{"formula": "SiH(OH)2–GeH3 + H2O (aqueous Si–Ge cleavage, SiGe cluster model)", "case": "associative pathway in pure water, 3 extra explicit H2O", "xc": "PBE0-D3(BJ)/SMD//B3LYP-D4", "remark": "this method missed its lab check; a lower path may exist; ωB97M-V's barriers for Ge and SiGe are far above those from measured etch rates", "ΔG‡(25 °C, largest rise from reactants or any earlier minimum) [kJ mol⁻¹]": 77.0, "log10(k_Eyring/s⁻¹) per bond at 25 °C in pure water": -0.7}